Simulation summary

[r2SCAN] palladium platinum silver oxide (PdPt2AgO6) (space group Cmmm, no. 65), +1.6% biaxial strain in the (001) plane: lattice parameter a = 7.345 Å, lattice constant b = 10.51 Å, c lattice constant = 3.088 Å, density ρ = 9.762 g cm⁻³, average nearest-neighbour interatomic distance = 2.052 Å, shortest Ag nearest-neighbour distance = 2.334 Å
[TPSS] L10 AuCu, +1.6% uniaxial strain along [110] (remark: doubtful): average band velocity magnitude at EF = 9.866 10⁵ m/s
[SevenNet-l3i5 (machine-learned potential)] molybdenum iridium oxide (Mo2IrO6) (space group P-3m1, no. 164) (remark: not the ground state; doubtful: it relaxed to a cell whose proportions differ from the given one's by over 8%): softest optical mode frequency at q = 0 (negative if unstable) = 81.68 cm-1
[rev-vdW-DF2] C2I4O2Pt2 (space group C2/c), at 1 GPa (remark: doubtful): CBM effective mass = 1.85 m₀
[PBEsol] Ca2ZrTaO6 (space group Fm-3m): softest optical mode frequency at q = 0 (negative if unstable) = -206.4 cm-1
[PBEsol] Zn2OCl2 (space group Fddd): calculated smallest direct gap = 2.345 eV
[PBEsol] aluminum arsenide (AlAs) (space group Pa-3, no. 205): stiffness matrix element C44 = 44.05 GPa, Hill-averaged Poisson ratio = 0.253, Vickers hardness predicted by an empirical model = 6.394 GPa, longitudinal wave velocity of the polycrystalline aggregate = 5.634 km/s, transverse elastic wave velocity in the polycrystal = 3.238 km/s, ΘD (elastic) = 388.4 K; vs lab value: AlAs (F-43m): Poisson's ratio = 0.27, longitudinal speed of sound = 5.7 km/s (approximate, derived from GaAs/AlAs superlattice line frequencies with elastic model, along growth axis, Raman folded acoustic phonons); AlAs (cubic, F-43m): Debye temperature = 417 K (300 K); AlAs (zincblende, F-43m): Vickers hardness = 5 GPa
[HSE06] Au3NbS2Se2 (space group Cmm2, no. 35): mean atomic volume = 27 Å^3/atom
[r2SCAN+D3(BJ)] C6N6O3 (space group P21, no. 4), +2.25% biaxial strain in the (001) plane (remark: doubtful: the cell may not be fully relaxed): CBM effective mass = 2.75 m₀
[rMS-RPBEl] intermetallic Au2Cu (space group Cmcm, no. 63): DOS within ~0.4 eV of EF = 0.290 states/eV per atom
[SevenNet-l3i5 (machine-learned potential)] Li2CdSiS2Se2 (space group Pm, no. 6): bulk elastic modulus = 36 GPa
[PBEsol] KHgN3O6 (space group R3, no. 146): formation energy per atom = -0.6 eV/atom